Computed values

B3LYP-D4/C-PCM predicts that the first intermediate in the aqueous cleavage of the Ga-O bond of Ga(OH)2(H2O)-OSi(OH)3 (a cluster model of a silicate of Ga) by H3PO4 (3 further explicit waters, etchant at 1 mol/L, a path on which the metal first binds the new group; at this point: with the bond whole and a new group other than water on the metal) has an internuclear distance of the scissile Ga–O bond to the leaving group of 1.837 Å. ωB97X-D3(BJ) predicts that the protolysis reaction Ga(CH3)3(g) + CH3CH(CH3)OH(g) → Ga(CH3CH(CH3)O)(CH3)2(g) + CH4(g) has a new Ga–O bond length in the first product of 1.80 Å, a first-product Mayer bond order for the newly created Ga–O bond of 1.02, a q_Hirshfeld(Ga) in product 1 of 0.55 e, a r_H–C (new bond in product 2) of 1.10 Å and a BO_Mayer(H–C) of the new bond in product 2 of 1.00.